| formula | symmetry | system | observed | method | remark | result |
|---|---|---|---|---|---|---|
| Sc₂SnAs | R3̄m | - | - | HISS | - | atomic volume 22.5 Å^3/atom |
| Cs₂CoS₂F | P3̄m1 | - | - | DFT-r2SCAN | - | average electron effective mass 1.03 m_e |
| Al₄NPAs₂ | I4̄ | - | - | DFT-r2SCAN | - | computed band gap 1.30 eV |
| NbCoAg | P6₃/mmc | - | - | rVV10 | - | atomic volume 15.6 Å^3/atom |
| Ti₄Pt₄Sn₃Si | Pmm2 | - | - | DFT-HSE06 | - | computed band gap 1.36 eV |
| In₄PSb₃ | R3m | - | - | rMS-RPBEl | - | D(E) averaged from about 0.2 eV below to about 0.2 eV above E_F 0.043 states/eV per atom |
| Ti₆HfNb₂In₃ | Cmmm | biaxially strained by -2.4% in the (001) plane | - | DFT-HSE06 | - | D(E) averaged from about 0.4 eV below to about 0.4 eV above E_F 0.741 states/eV per atom; energy relative to the unstrained structure 10.97 meV/atom; average in-plane stress (σ_xx + σ_yy)/2 (tensile > 0) -3.825 GPa |
| NaTe | P1̄ | - | - | TASK | - | computed band gap 1.32 eV |
| beta-BaZn₂P₂ | - | - | - | rSCAN | doubtful: it includes the strain energy of another functional's geometry | enthalpy of formation -0.80 eV atom⁻¹ |
| Ni₅PtRh₂ | I4/mmm | - | - | DFT-r2SCAN | - | computed band gap 0.00 eV |
| Al₃As₂Sb | Imm2 | - | - | PET-MAD-S 1.6 (machine-learned potential) | - | bulk modulus B_0 60 GPa |
| Rh₂ZnAl | Fm3̄m | -1% uniaxial strain parallel to [001] | - | MACE-MPA-0 (machine-learned potential) | - | energy relative to the unstrained structure 0.941 meV/atom; σ_uniaxial (tensile > 0) -2.240 GPa |
| Ta₄Pt | R3̄m | - | - | DFT-HSE06 | - | atomic volume 17.3 Å^3/atom |
| Sb₂Se | P4/nmm | - | - | DFT (LDA) | - | D(E) averaged from about 0.2 eV below to about 0.2 eV above E_F 0.456 states/eV per atom |
| In₇NSb₆ | R3m | - | - | SevenNet-l3i5 (machine-learned potential) | - | atomic volume 33.4 Å^3/atom |
| Cd₃HgTe₄ | R3m | +0.75% uniaxial strain parallel to [11̄00] | Cd0.75Hg0.25Te (alloy, F-43m): optical gap = 1.15 eV (film, electrodeposited as x = 0.72, annealed at 300 C with Hg loss, optical absorption) | evGW0@r2SCAN | - | computed band gap 0.92 eV |